Computed values

Mo₂SSeTe₂ (space group No. 156), neutral antisite sulfur on the selenium sublattice (SSe) (site 1 of 2), supercell size: 36 atoms, reference: pure elements; MACE-MPA-0 (machine-learned potential) (remark: doubtful: it includes the strain energy of another functional's geometry); formation energy -0.21 eV
PtCuAl₃ (space group No. 156), neutral platinum vacancy (VPt), biaxially strained by +2% in the (0001) plane, supercell of 45 atoms, pure-element chemical potentials; DFT (LDA) (remark: doubtful: it includes the strain energy of another functional's geometry); formation energy 3.49 eV
Ta₂Si (ditantalum silicide) (space group No. 140), neutral tantalum vacancy (VTa), supercell size: 24 atoms, chemical potential limit: Ta-rich; PET-MAD-S 1.6 (machine-learned potential); formation energy 3.04 eV
Mg₂CdZnO₄ (space group No. 123), neutral oxygen vacancy (VO) (next to 2 Cd and 4 Mg), supercell size: 32 atoms, reference: pure elements; r2SCAN+rVV10; formation energy 4.59 eV
Mg₄AlSb (space group No. 166), neutral magnesium vacancy (VMg) (10-fold site), supercell size: 24 atoms, reference: pure elements; DFT (PBEsol) (remark: doubtful); formation energy 1.15 eV
GeSi₄C (space group No. 156), neutral carbon vacancy (VC), supercell size: 24 atoms, reference: pure elements; DFT (PBEsol); formation energy -1.18 eV
YCoGa₅ (space group No. 123), neutral antisite gallium on the yttrium sublattice (GaY), supercell size: 28 atoms, reference: pure elements; DFT (PBE); formation energy 3.35 eV
full-Heusler Co₂FeAl, neutral aluminum vacancy (VAl), supercell size: 32 atoms, reference: pure elements; MACE-MPA-0 (machine-learned potential); formation energy 3.17 eV
Ga4PAsSb2 (space group P3m1), neutral Ga-on-P antisite, 32-atom cell, from the pure elements; DFT (PBEsol); formation energy 1.39 eV
Cu₂NI (space group No. 119), neutral nitrogen vacancy (VN), supercell size: 36 atoms, reference: pure elements; SevenNet-0 (machine-learned potential); formation energy -0.11 eV
In₂Al₂Se₃Te₃, neutral antisite tellurium on the indium sublattice (TeIn) (5-fold site) in a sheet, supercell size: 20 atoms, reference: pure elements; AM05 (remark: doubtful: it includes the strain energy of another functional's geometry); formation energy 1.41 eV
Li2MgPb (space group Fm-3m), neutral Li vacancy, 32-atom cell, from the pure elements; DFT (PBEsol) (remark: doubtful); formation energy 0.68 eV
Si₂GeSn (space group No. 25), neutral native germanium interstitial (Geᵢ), supercell size: 32 atoms, reference: pure elements; DFT (PBEsol); formation energy 2.56 eV
HfZr₂TiN₄ (space group No. 25), neutral zirconium vacancy (VZr) (site 2 of 2), supercell size: 32 atoms, reference: pure elements; SCAN (remark: doubtful: it includes the strain energy of another functional's geometry); formation energy 2.96 eV
In₃Al₂P₅ (space group No. 44), neutral copper at an interstitial site (Cuᵢ), supercell size: 30 atoms, reference: pure elements; PBE+D3(BJ) (remark: doubtful: it includes the strain energy of another functional's geometry); formation energy 1.96 eV
WMoSi₂C₄ (space group No. 156), neutral silicon vacancy (VSi) (site 2 of 2), supercell size: 32 atoms, reference: pure elements; MACE-MPA-0 (machine-learned potential); formation energy 5.53 eV
HfZr₃O₈ (space group No. 121), neutral native zirconium interstitial (Zrᵢ), supercell size: 24 atoms, reference: pure elements; DFT (PBEsol); formation energy 2.50 eV
WMoSTe₃ (space group No. 156), neutral molybdenum vacancy (VMo), supercell size: 24 atoms, reference: pure elements; rev-vdW-DF2; formation energy 2.84 eV
Pd₅TlAs (space group No. 123), neutral antisite thallium on the palladium sublattice (TlPd) (12-fold site), supercell size: 28 atoms, reference: pure elements; DFT (PBEsol); formation energy 1.69 eV
K₄ZnP₂ (space group No. 166), neutral zinc vacancy (VZn), supercell size: 28 atoms, reference: pure elements; DFT (r2SCAN) (remark: doubtful: it includes the strain energy of another functional's geometry); formation energy 3.08 eV
Ga₂AlNAs₂ (space group No. 6), neutral aluminum vacancy (VAl) (next to 4 As), supercell size: 24 atoms, reference: pure elements; PBE+D4 (remark: doubtful: it includes the strain energy of another functional's geometry); formation energy 2.26 eV
GaAlO₃ (space group No. 155), neutral aluminum vacancy (VAl), supercell size: 40 atoms, reference: pure elements; SevenNet-0 (machine-learned potential); formation energy 11.46 eV
Sn₂SiGeO₈ (space group No. 71), neutral oxygen vacancy (VO) (next to 1 Ge, 1 Si and 1 Sn), supercell size: 24 atoms, reference: pure elements; LAK (remark: doubtful: it includes the strain energy of another functional's geometry); formation energy 4.49 eV
GeSi₂ (space group No. 156), neutral lithium at an interstitial site (Liᵢ), supercell size: 24 atoms, chemical potential limit: Ge-rich; RPBE (remark: doubtful: it includes the strain energy of another functional's geometry); formation energy 0.61 eV
Ga₅AlAs₆ (space group No. 146), neutral antisite aluminum on the arsenic sublattice (AlAs) (site 3 of 4), supercell size: 48 atoms, reference: pure elements; PET-OMat-S (machine-learned potential); formation energy 2.50 eV
CdZnO₂ (space group No. 156), neutral antisite cadmium on the zinc sublattice (CdZn) (site 2 of 3), supercell size: 36 atoms, reference: pure elements; DFT (PBE) (remark: doubtful: it includes the strain energy of another functional's geometry); formation energy 1.11 eV
Ta₂TiC₃ (space group No. 139), neutral carbon vacancy (VC) (next to 5 Ta and 1 Ti), supercell size: 30 atoms, reference: pure elements; PET-OMat-S (machine-learned potential); formation energy 0.51 eV
Pd₂Zn (space group No. 62), neutral antisite zinc on the palladium sublattice (ZnPd) (site 1 of 2), supercell size: 24 atoms, chemical potential limit: Pd-rich; DFT (PBE); formation energy 1.50 eV
YSc₃AlN₅ (space group No. 8), neutral antisite yttrium on the scandium sublattice (YSc) (site 1 of 3), supercell size: 30 atoms, reference: pure elements; PET-OMat-S (machine-learned potential); formation energy 0.91 eV
CuAl₅S₈ (space group No. 216), neutral antisite sulfur on the aluminum sublattice (SAl) (6-fold site), supercell size: 28 atoms, reference: pure elements; PBE+D3 (remark: doubtful: it includes the strain energy of another functional's geometry); formation energy 4.76 eV
FeB-type lanthanum monosilicide, neutral lanthanum vacancy (VLa), supercell size: 32 atoms, chemical potential limit: Si-rich; DFT (r2SCAN); formation energy 1.39 eV
Ti₂CoNiSi₈ (space group No. 65), neutral titanium vacancy (VTi), supercell size: 24 atoms, reference: pure elements; DFT (r2SCAN); formation energy 4.23 eV